Within DFT-r2SCAN, an additional zinc atom in the amorphous GeO2 matrix (net charge +2, mean of the cells) (remark: a learned potential made the glass) is found to have a Bader net charge q_B of Zn at the initial site of the migration path of 1.40 e, a M_tot (initial state of migration) of 0.0 μ_B, a minimum Zn–neighbour separation at the beginning of the migration path of 1.96 Å and a strain energy of the glass in the initial state of migration of 1.78 eV.